Compound, System, Method, Remark, Result
amorphous Al2O3 surface bearing 7.2 OH groups per nm², "reaction C4H12NSi* + H2 → C4H13NSi + H* at a full inhibitor layer of bis(dimethylamino)dimethylsilane (bound by SiMe2(NMe2)2 + H* → SiC4H12N* + C2H7N; 1.8 per nm²), lateral cell area 1.11 nm², under 10 Pa of gas", transition-state theory on ωB97M-V//r²SCAN+rVV10, r2SCAN+rVV10 missed its lab check on layers' densities and losses; one patch of a glass that a learned potential made; the slab has a lower form; with estimated vibrations, "log10 of the first-order rate constant for reaction of the adsorbed species, in s⁻¹, at 250 °C -12.4"
amorphous SiO2 surface bearing 4.1 OH groups per nm², "reaction triazole → C2H2N3* + H* (by N-H scission, opening one of the surface's Si-O bonds; triazole = 1,2,4-triazole), lateral cell area 1.45 nm², under 10 Pa of gas", transition-state theory on optB88-vdW//r²SCAN+rVV10, r2SCAN+rVV10 missed its lab check on sticking probabilities; one patch of a glass that a learned potential made; the slab has a lower form; with estimated vibrations, "log10 of the first-order rate constant for reaction of the adsorbed species, in s⁻¹, at 250 °C -3.6"
bare Mo(110), "reaction TaCl5 → TaCl4* + Cl* at a full inhibitor layer of butanethiol (bound by BuSH → C4H9S* + ½ H2; 5.9 per nm²), less one molecule per cell,, 1.54 nm² cell, gas at 10 Pa", transition-state theory on optB88-vdW//r²SCAN+rVV10, "not checked against measurements; from a constrained structure, not a true saddle; its electronic state is in doubt; the adsorbed precursor is ionized, so this holds only at about one per cell; the top may be a constrained point on the way into the layer; with estimated vibrations", "log10 of the first-order rate constant for reaction of the adsorbed species, in s⁻¹, at 400 °C 7.1"
bare W(110), "reaction Mo(cht)(CO)3 → C10H7MoO3* + H* (by C-H scission; Mo(cht)(CO)3 = tricarbonyl(cycloheptatriene)molybdenum) at a full inhibitor layer of acetic acid (bound by AcOH → C2H3O2* + ½ H2; 7.4 per nm²), less one molecule per cell,, 1.48 nm² cell, gas at 10 Pa", transition-state theory on optB88-vdW//r²SCAN+rVV10, not checked against measurements; a lower path may exist; with estimated vibrations, "log10 of the first-order rate constant for reaction of the adsorbed species, in s⁻¹, at 250 °C -18.7"